Calculated properties

formula & space group & case & theory & remark & result \\
\hline
layered hexagonal Al$_{0.67}$Sc$_{0.33}$N alloyed with B (16.7% of the cation sublattice), flat layers imposed & - & pinned to the wurtzite polymorph's (0001) surface mesh, biaxial in-plane strain of +2%, cation disorder from a single Al$_{24}$Sc$_{16}$B$_8$N$_{48}$ SQS & DFT (LDA) & not checked against measurements & cell length a 3.263 Å; cell parameter c 4.513 Å \\
a-SiN:H with 20 at.% H (Si$_{44}$N$_{62}$H$_{26}$ model) & - & reaction Si-H + NH3 → Si-NH2 + H2 of one molecule with one Si-H bond, for one typical Si–H bond of length 1.46 Å, with Si bound to 1 H and 3 N and the departing H bound to 1 Si & rev-vdW-DF2 on r²SCAN+rVV10 geometries & not checked against measurements; the glass is a bond-switching model & pre-reactive complex energy relative to the separated reactants (free molecule and empty glass) -0.73 eV \\
gaseous BO2 & - & name: boron dioxide & ωB97M-V without VV10//ωB97X-D3(BJ) & - & molecular dipole moment 0.01 D \\
cubic Nb & Im$\bar{3}$m & hop of a single Ru impurity into an adjacent Nb vacancy, jump distance 2.86 Å, fractional displacement (0.5, 0.5, 0.5) & LAK + a wind-force scattering model & the same calculation in r2SCAN missed its lab check; its sign is often wrong in transition metals & wind effective charge–resistivity product K for current along the hop direction (negative if the atom is pushed with the electrons) 116 uOhm cm \\